When Ga₂Fe₂YC (space group #123) (-3% (001) biaxial strain) is calculated with r2SCAN, the volume per atom is 12.9 Å³ per atom.

When ordered SrZn₂Al₀.₅Ga₀.₅Ge (space group #38) is calculated with PET-OMAD-S (machine-learned potential), the volume per atom is 19.7 Å³ per atom.